Simulation summary

DFT-PBEsol run on Mg3ZnSe3S [Amm2] (remark: doubtful: the cell and its end members may not have kept one structure) finished: mixing energy relative to Mg3ZnS4 and Mg3ZnSe4 in the Cmmm structure = 11.43 meV atom⁻¹
WC run on Mg3ZnSe2S2 [#65] (remark: doubtful: it includes the strain energy of another functional's geometry) finished: mixing energy relative to Mg3ZnS4 and Mg3ZnSe4 in the Cmmm structure = 27.01 meV atom⁻¹